First-principles data

| Compound | Symmetry | Case | Method | Remark | Result |
|---|---|---|---|---|---|
| amorphous ternary oxide containing gallium and zinc in a mole ratio of 1 to 2 | - | Zn atom (with a share of the trapped electrons; neighbours O at 1.98, 2.04 and 2.05 Å; nearest metal Ga at 2.38 Å; 3.55 Å from the defect) at interstitial H (charge -1; as a hydroxyl; nearest metals Zn at 2.4 Å, Ga at 2.5 Å, Zn at 2.5 Å, Zn at 2.5 Å and Ga at 3.0 Å) | r²SCAN | a learned potential made the glass; metals trap two of the electrons, and in HSE06 such forms are almost never as stable as charge +1 | number of s electrons gained within the atom's sphere on introducing the defect 0.15 |
| zinc-blende Si0.5Ge0.5 | - | hydrogen hopping between interstitial positions, an ordered alloy, path: the lowest for long-range travel, charge -1 | HSE06 | not checked against measurements | ΔP_min, lowest principal value of the transition-state elastic dipole tensor less the orientational average of the ground-state one (P > 0 for expansion) -5.2 eV; intermediate principal component of the activation elastic dipole, saddle point minus orientation-averaged ground state (positive if it expands the crystal) 2.6 eV; ΔP_max, largest principal elastic dipole of the transition state after subtracting the orientation-averaged ground-state dipole (positive for dilatation of the crystal) 2.6 eV |
| amorphous SiCN:H with a hydrogen content of 39 at.% (simulation cell Si36N22C28H54) | - | reaction Si-CH3 + NH3 → Si-NH2 + CH4 of one molecule with one Si-CH3 bond, one bond chosen as representative, 1.87 Å long, coordination 2 N + 2 C at the attacked Si and 3 H + 1 Si at the leaving C, angles to the bond at that C 110°, 111°, 113° | PBE0-D3(BJ) on r2SCAN+rVV10 geometries | barely checked against measurements; the glass is a bond-switching model; probably about 0.2 eV too low, to judge by coupled cluster on molecules | transition state energy ETS (referenced to the free gas and pristine glass) 2.08 eV; barrier to reaction from the molecule's energetically most favourable state beside the bond 1.83 eV |
| C2H5* + O* -> C2H4* + OH* on Ir (211) | - | - | r2SCAN+rVV10//rev-vdW-DF2 | not checked against measurements | reaction energy for separately adsorbed reactants and products -0.45 eV |
| Au2Be | I4/mmm | (100) top surface, current along [010], single crystal with fully diffuse surfaces | r2SCAN + a Boltzmann size-effect model | not checked against measurements; its bulk resistivity comes from a calculation that missed its lab check | square-wire resistivity at 295 K and 5 nm linewidth 24.1 uOhm cm; square-wire resistivity at 295 K and 10 nm linewidth 16.3 uOhm cm; square-wire resistivity at 295 K and 20 nm linewidth 12.2 uOhm cm |
| gas-phase reaction IrF4 → IrF3 + F | - | - | a collision-limit estimate on ωB97M-V//PBE0-D3(BJ) | not checked against measurements | maximum possible log10 k∞ at 200 °C, k∞ in s⁻¹ -23.3; maximum possible log10 k∞ at 300 °C, k∞ in s⁻¹ -16.2; maximum possible log10 k∞ at 400 °C, k∞ in s⁻¹ -11.2 |
| tetragonal ZrO2 | - | Se_O center | HSE06 | this charge state isn't settled | nearest-neighbor Se-Zr distance (charge state -2) 2.43 Å; magnitude of the Se displacement from its lattice site for defect charge -2 0.36 Å; nearest-neighbor Se-Zr distance (charge state -3) 2.53 Å; magnitude of the Se displacement from its lattice site for defect charge -3 0.38 Å; nearest-neighbor Se-Zr distance (charge state -4) 2.54 Å; magnitude of the Se displacement from its lattice site for defect charge -4 0.41 Å |
| rock-salt ScS | Fm-3m | r2SCAN structure | PBEsol + Boltzmann transport with a constant mean free path | not checked against measurements | transverse orbital magnetoresistance Δρ/ρ at Bλ = 100 T nm (averaged over three axes) 0.74 %; transverse orbital magnetoresistance Δρ/ρ at Bλ = 1000 T nm (averaged over three axes) 11 %; longitudinal orbital MR (three-axis average, field × mean free path = 100 T nm) 0.47 %; longitudinal orbital MR (three-axis average, field × mean free path = 1000 T nm) 3.7 % |
| TiN(100) (clean surface) | - | reaction Ru(EtCp)2 → C14H17Ru* + H* (by C-H scission, on the surface's metal atoms; Ru(EtCp)2 = bis(ethylcyclopentadienyl)ruthenium) at a full inhibitor layer of thiophene (bound by thiophene → C4H3S* + ½ H2; 3.9 per nm²), less one molecule per cell,, simulation cell cross-section 1.78 nm² | optB88-vdW//r2SCAN+rVV10 | not checked against measurements; from a constrained structure, not a true saddle | ETS relative to the separated reactants -0.07 eV; reaction barrier from the adsorbed state 1.28 eV; TS energy on the inhibited surface relative to that on the uninhibited surface, each at its best site -0.28 eV |
| low-k organosilicate glass (SiCOH) with a 2:3 CH3:Si ratio (Si27C18O45H54 supercell) | - | one Kr atom, in the limiting constriction of one cell, whose centre lies 1.78 Å from the nearest atom of the undistorted network, shortest contact 2.72 Å for Kr···H | PBE0-D3(BJ) on r2SCAN+rVV10 geometries | not checked against measurements; the glass is a bond-switching model; one of the path's saddles is unconfirmed, so the barrier may be too low | ETS − E_gas for permeation (TS: highest point of the easiest path through the glass, gas: free-gas reference state) 0.27 eV; diffusion energy barrier ΔE_diff (top of the easiest pathway through the glass, with the lowest-energy site as zero) 0.52 eV |
| GaAs | F-43m | ordered alloy with Sb substituting for 1 of 4 As atoms, neutral Ga4As3Sb supercell, space group P-43m, (111)[11-2] shear, all other stress components relaxed | RPBE | - | Cauchy shear stress at 21% shear strain 4.11 GPa; Cauchy shear stress at 24.5% shear strain 4.40 GPa; Cauchy shear stress at 28% shear strain 4.55 GPa; Cauchy shear stress at 31.5% shear strain 4.49 GPa; Cauchy shear stress at 35% shear strain 4.36 GPa |
| gaseous propionic acid (EtCOOH) | - | O atom (bonded to C), in the isolated-molecule limit | r2SCAN on r2SCAN+rVV10 geometries | - | ground-state partial charge on O from Bader analysis -1.20 e; Bader charge of O with the core hole (hole charge included) -0.66 e |
| amorphous In-Ga-Zn oxide (In:Ga:Zn = 2:1:1) | - | O atom (bonded to 2 In and 1 Zn at 1.86 to 2.12 Å), defect-free, quenched sample 6 | HSE06 on r2SCAN geometries | such values missed their lab check; a learned potential made the glass | C_Q(¹⁷O) 3.25 MHz |
| clean Si(001)-2×1 with rebonded SB steps | - | reaction C2H4(g) → C2H4* (addition to dangling bonds; one C atom bonds to each site) at the two atoms of the upper terrace's last dimer (bare Si and bare Si), 4.73 nm² cell | r2SCAN+rVV10 | the steps were kept buckled, though a level form with spins is lower in some methods | interatomic distance of the shorter of the two new C-Si bonds after the reaction 1.93 Å; larger of the two new carbon–silicon bond lengths in the product structure 1.94 Å |
| fluorite-type NiSi2 | - | Ta_Ni center | PBEsol | not checked against measurements | trace of the relaxation volume tensor 13.6 Å3; rate of change of formation energy with (001) in-plane biaxial tensile strain -78 meV/%; strain coefficient of the formation energy for uniaxial stress along [100], tension positive -23 meV/% |
| loss of OH from gas-phase Os(OH)4⁺ to form Os(OH)3⁺ | - | - | ωB97M-V//ωB97X-D3(BJ) | not checked against measurements | energy change on dissociation at 0 K 2.71 eV |
| thermal ALD of IrSi on Si-terminated IrSi(011) (axes b < a < c) from Ir(acac)3, then Si2H6 | - | doses: 10 Pa for 2 s then 100 Pa for 10 s, with 5 s purges, acac: acetylacetonate | a mean-field microkinetic model on RPBE//rev-vdW-DF2 (worse than guessing on published processes) | this model missed its lab check; growth from the precursor alone may be false; the model has no sink for the precursor's carbon, so any that stays limits growth; no growth of IrSi; that may be false, as this functional puts deposition too far uphill | net growth per cycle of iridium at a deposition temperature of 400 °C 0.00 atoms/nm²; net growth per cycle of silicon at a deposition temperature of 400 °C 0.00 atoms/nm² |
| Al0.25Ga0.75N with Si3N4 films on its polar faces | - | N atom (bonded to 1 H at 1.02 Å, 1 Al at 1.92 Å and 2 Ga at 1.94 to 1.97 Å; 3.5 Å from the defect's centre; 0.8 Å into the Al0.25Ga0.75N from the interface at the N face (000-1) of Al0.25Ga0.75N) at an N vacancy (charge +3; 2.3 Å into the amorphous Si3N4 from the interface at the N face (000-1) of Al0.25Ga0.75N) in a stack | HSE06 | one small model of the interface; includes a wider rearrangement of the stack | IAO atomic charge of nitrogen in the electronic ground state -0.88 e |
| amorphous multicomponent oxide with In, Ga and Zn cations in a mole ratio of 1:3:6 | - | Zn atom (with a share of the trapped electrons; neighbours O at 1.95, 2.00 and 2.02 Å; nearest metal Zn at 2.62 Å; 1.8 Å from the defect) at an O vacancy (charge 0; the missing O was bonded to 4 Zn; nearest metals Zn at 1.6 Å, Zn at 1.7 Å, Zn at 1.8 Å, Zn at 1.9 Å and Zn at 2.7 Å) | LAK ΔSCF on r2SCAN geometries | not checked against measurements; a learned potential made the glass | ΔBE(Zn 2p) relative to the Zn mean in the defect-free film 0.33 eV |
| the gas-phase dissociation MnI(CO)2 → Mn(CO)2 + I | - | - | r2SCAN-D4//ωB97X-D3(BJ) | not checked against measurements | energy required to break the bond at T = 0 K 2.58 eV |
| interstitial C at the metastable form of the coincidence interface of Al3Sc(111) with N-terminated wurtzite AlN(000-1) | - | one solute atom per 1.16 nm², matched at 4:13 surface cells, rotated by 13.9°, AlN strained by 3.2% and 3.2% | r²SCAN | not checked against measurements; an idealized interface, with no sites tried inside the AlN; the clean interface may be only metastable; the conductor would break within itself first; the fracture surfaces are metastable | energy to move a solute from an interstitial site in bulk Al3Sc to the Al3Sc fracture surface (negative if bound) -1.57 eV |
| Ru(0001) (bare) versus SiOCH, represented by methylated amorphous SiO2 with 2.8 Si–CH3 and 1.4 OH per nm² | - | initial uptake of tricarbonyl(trimethylenemethane)ruthenium after the inhibitor 1,2,4-triazole (100 Pa; a layer with a one-molecule gap in each cell wherever it stays), precursor partial pressure 10 Pa | transition-state theory on optB88-vdW//r2SCAN+rVV10 (no better than guessing on published processes) | r2SCAN+rVV10 missed its lab check on sticking probabilities; first steps on ideal surfaces, not a film's selectivity; one patch of a glass that a learned potential made; the limits are for a further step that takes 1 s or no time; the slab may have a lower form; this approach missed its lab check on selectivity; uptake on Ru(0001) is rough; uptake on SiOCH may be too low | lower bound on log10 of the ratio of uptake rates, Ru(0001) to SiOCH, at 250 °C 7.5; lower bound on log10 of the ratio of uptake rates, Ru(0001) to SiOCH, at 350 °C 6.8; maximum log10 ratio of uptake rates, Ru(0001) over SiOCH, at 250 °C (upper bound) 9.1; maximum log10 ratio of uptake rates, Ru(0001) over SiOCH, at 350 °C (upper bound) 10.3 |
| BaPb | Cmcm | r2SCAN structure, axes c < a < b | PBEsol + Boltzmann transport with a constant mean free path | the same calculation in r2SCAN missed its lab check; so anisotropic that a polycrystal's value can lie far from the mean | 1/(e·abs(mean RH)) at 295 K 0.369 ×10²² cm⁻³; μH/λ at 295 K (mean free path λ in nm) 3.41 cm² V⁻¹ s⁻¹ |
| PdSn4 | Ccce | r2SCAN structure, axes c < a < b | PBEsol + Boltzmann transport with a constant relaxation time | the same calculation in r2SCAN missed its lab check on Hall coefficients for a constant mean free path; the mean Hall coefficient's sign depends on the scattering that is assumed | weak-field ordinary Hall coefficient at 295 K with the magnetic field along the a axis 1.11 ×10⁻¹⁰ m³/C; 295 K ordinary Hall coeff. (low field, B along b, − for electrons, + for holes) 0.958 ×10⁻¹⁰ m³/C; ordinary weak-field Hall coefficient at 295 K with the field along the c axis (negative for electron-like carriers) 1.29 ×10⁻¹⁰ m³/C; ordinary ⟨RH⟩ (295 K, B → 0, orientation average) 1.12 ×10⁻¹⁰ m³/C |